DFT results

Crystal  System  Functional  Remark  Result
OH/H-terminated Si(100)-(2×1) (one of each per dimer, all OH on the same side of the dimer row)  F atom (in a molecule with no bond to the surface; bonded to Cl) of intact adsorbed ClF3, surface coverage 0.85 nm⁻²  r²SCAN on r²SCAN+rVV10 geometries  the surface is metastable, as it has a lower form; at best metastable, as a reacted form is lower; less sure, as electrons probably drifted into a level that the hole pulls down; a charge-transfer final state, so the main line may lie higher  Bader charge on F in the core-hole state, including the charge of the hole 0.09 e; number of electrons gained by the adsorbate on core-hole formation from Bader analysis, which overestimates the charge transfer 0.76
bare β-Si3N4(0001)  F atom (bonded to Si of the surface; one of 2 alike) of reacted CHF3 (split into CHF (on N) and 2 × F (on Si)), coverage 0.67 per nm²  r²SCAN on r²SCAN+rVV10 geometries  the surface is metastable, as it has a lower form; other products may be lower  Bader charge on F in the ground state -0.85 e; Bader charge on F in the core-hole state, including the charge of the hole -0.03 e; number of electrons gained by the adsorbate on core-hole formation from Bader analysis, which overestimates the charge transfer 0.21; peak-to-peak variation of the initial-state fluorine 1s shift among like atoms 0.15 eV
pristine GaN (10-10) facet  F atom (bonded to B, and to Ga of the surface) of intact adsorbed BF3, surface coverage 1.01 nm⁻²  r²SCAN on r²SCAN+rVV10 geometries  partly dissociated, with a bond stretched by over 18%  Bader charge on F in the ground state -0.81 e; Bader charge on F in the core-hole state, including the charge of the hole -0.04 e; number of electrons gained by the adsorbate on core-hole formation from Bader analysis, which overestimates the charge transfer 0.20
HfO2 (amorphous, 6.7 surface F per nm²)  surface F atom (bonded to Hf; 1.8 Å below the adsorbate-free surface's top heavy atom) beside intact adsorbed H2S, surface coverage 0.84 nm⁻²  r²SCAN on r²SCAN+rVV10 geometries  one small patch, and a learned potential made the glass; the surface is metastable, as it has a lower form  Bader charge on F in the ground state -0.75 e; Bader charge on F in the core-hole state, including the charge of the hole 0.01 e
beta-Ga2O3 (010) (clean surface)  F atom (bonded to 2 Ga of the surface) of reacted MoF6 (split into F4Mo (on Ga and O) and 2 × F (on Ga)), surface coverage 0.73 nm⁻²  r²SCAN on r²SCAN+rVV10 geometries  the surface is metastable, as it has a lower form; other products may be lower  Bader charge on F in the ground state -0.73 e; Bader charge on F in the core-hole state, including the charge of the hole 0.00 e; number of electrons gained by the adsorbate on core-hole formation from Bader analysis, which overestimates the charge transfer 0.21
Ta(110) (clean surface)  F atom (in F3Si; bonded to Si) of reacted SiF4 (split into F3Si (on Ta) and F (on Ta)), surface coverage 0.81 nm⁻²  r²SCAN on r²SCAN+rVV10 geometries  other products may be lower  Bader charge on F in the ground state -0.84 e; Bader charge on F in the core-hole state, including the charge of the hole -0.06 e; number of electrons gained by the adsorbate on core-hole formation from Bader analysis, which overestimates the charge transfer 0.67
Al(111) (clean surface)  F atom (bonded to C; one of 6 alike) of intact adsorbed hexafluoroacetylacetone (enol), surface coverage 0.91 nm⁻²  r²SCAN on r²SCAN+rVV10 geometries  -  Bader charge on F in the ground state -0.67 e; peak-to-peak variation of the initial-state fluorine 1s shift among like atoms 0.49 eV